{"compound": "ordered PbS₀.₅Se₀.₅", "space_group": "Fmmm", "method": "PET-MAD-S 1.6 (machine-learned potential)", "enthalpy of formation [eV atom⁻¹]": -0.69}
{"compound": "ScAg₈", "space_group": "I4/mmm", "method": "HSE06 hybrid DFT", "remark": "doubtful: it includes the strain energy of another functional's geometry", "enthalpy of formation [eV atom⁻¹]": -0.05}
{"compound": "BaSnGe", "space_group": "P2/c", "method": "PET-OMat-S (machine-learned potential)", "enthalpy of formation [eV atom⁻¹]": -0.53}
{"compound": "MgPtIn", "space_group": "I4mm", "method": "HSE06 hybrid DFT", "remark": "doubtful: it includes the strain energy of another functional's geometry", "enthalpy of formation [eV atom⁻¹]": -0.65}